a-Si3N4 with 4.3 NH2/nm² and 4.3 NH/nm², reaction N-H* + SiH3(NSi2H6) → N-SiH2(NSi2H6)* + H2, supercell area of 1.16 nm² by r2SCAN+rVV10 (remark: its edge-sharing tetrahedra may be unusually reactive; one patch of a glass that a learned potential made; the slab has a lower form) → newly formed Si-N bond length in the product 1.70 angstrom, newly formed H-N bond length in the product 1.01 angstrom